{"compound": "AgScSe2", "space_group": "P-3m1", "method": "r2SCAN+rVV10", "calculated band-gap energy [eV]": 0.9}
{"compound": "Li2SiO3", "space_group": "Cmc21", "method": "DD-r2SCANH", "calculated band-gap energy [eV]": 9.6}
{"compound": "Tl3AsS3", "space_group": "R3m", "system": "start: r²SCAN", "method": "GW (G0W0@r2SCAN)", "calculated band-gap energy [eV]": 1.8}
{"compound": "InHf2SbO8", "space_group": "C2/m", "method": "an optimally tuned hybrid with spin-orbit coupling", "calculated band-gap energy [eV]": 5.0}
{"compound": "Cs3ScICl5", "space_group": "P21/m", "method": "r2SCAN+rVV10", "calculated band-gap energy [eV]": 3.7}
{"compound": "PbPdO2", "space_group": "Imma", "method": "hybrid DFT (HSE06)", "calculated band-gap energy [eV]": 0.9}
{"compound": "KAc3P2Te2", "space_group": "R-3m", "method": "r2SCAN+rVV10", "calculated band-gap energy [eV]": 0.8}
{"compound": "Pb2ZnTeO6", "space_group": "R-3", "method": "hybrid DFT (HSE06)", "calculated band-gap energy [eV]": 2.8}
{"compound": "LaRuGa", "space_group": "Pnma", "method": "DFT (r2SCAN)", "calculated band-gap energy [eV]": 0.0}
{"compound": "Nb5AlSn3", "space_group": "Imm2", "method": "DFT (r2SCAN)", "calculated band-gap energy [eV]": 0.0}
{"compound": "4H-Ge", "method": "hybrid DFT (HSE06)", "calculated band-gap energy [eV]": 0.6}
{"compound": "ThTe2", "space_group": "Pnma", "method": "r2SCAN+rVV10", "calculated band-gap energy [eV]": 0.3}
{"compound": "HoPdGe", "space_group": "Imm2", "method": "DFT (r2SCAN)", "remark": "4f levels left out", "calculated band-gap energy [eV]": 0.0}
{"compound": "TaIrTe2", "space_group": "P3m1", "method": "hybrid DFT (HSE06)", "calculated band-gap energy [eV]": 0.8}
{"compound": "Ni3Pb2As2", "space_group": "P-3m1", "method": "DFT (r2SCAN)", "calculated band-gap energy [eV]": 0.0}
{"compound": "Hg2Mo2O7", "space_group": "P2/c", "method": "DD-r2SCANH with spin-orbit coupling", "calculated band-gap energy [eV]": 3.7}
{"compound": "Lu2HfO4I2", "space_group": "I4/mmm", "method": "hybrid DFT (HSE06)", "calculated band-gap energy [eV]": 4.0}
{"compound": "NpCu2Ge2", "space_group": "I4/mmm", "method": "DFT (r2SCAN)", "calculated band-gap energy [eV]": 0.0}
{"compound": "ZrRhSb", "space_group": "F-43m", "method": "hybrid DFT (HSE06)", "calculated band-gap energy [eV]": 1.6}
{"compound": "CdRh2Se4", "space_group": "Fd-3m", "method": "DFT (r2SCAN)", "calculated band-gap energy [eV]": 0.7}
{"compound": "AcSBr", "space_group": "Pca2_1", "method": "r2SCAN+rVV10", "calculated band-gap energy [eV]": 3.6}
{"compound": "InOBr", "space_group": "Pmmn", "method": "hybrid DFT (HSE06)", "calculated band-gap energy [eV]": 3.3}
{"compound": "NaLiIBr", "space_group": "P3m1", "method": "hybrid DFT (HSE06)", "calculated band-gap energy [eV]": 5.0}
{"compound": "SrOsO5", "space_group": "P2_1/c", "method": "hybrid DFT (HSE06)", "calculated band-gap energy [eV]": 2.6}